Simulation summary

According to r2SCAN + SOC, Cs5NbO4F2 (Amm2) has a valence-band spin-orbit splitting Δ_SO of 0.053 eV, a valence-band spin splitting of 1 meV and a spin-orbit-induced spin splitting in the conduction band of 0.00 meV.

According to hybrid DFT (HSE06), YbCuW2O8 (P2/c) has a size of the largest magnetic moment inside any ytterbium atomic sphere of 0.98 μB.

According to DFT (r2SCAN), Zr4CoAg (P4/mcc) has a PDOS(E_F) of zirconium 4d orbitals per eV per atom of Zr of 1.05, a PDOS(E_F) of cobalt 3d orbitals per eV per atom of Co of 0.71 and a PDOS(E_F) of silver 4d orbitals per eV per atom of Ag of 0.060.

At the DFT (r2SCAN) level, Fe2Si (diiron silicide) (P-3m1) shows a G-modulus of 149 GPa, a Young's modulus of 370 GPa, a ν of 0.24, a density ρ of 7.33 g cm⁻³, a K of 241 GPa and a universal elastic anisotropy index of 0.16. In experiments on Fe2Si (phase not stated), the density is 7 g/cm³.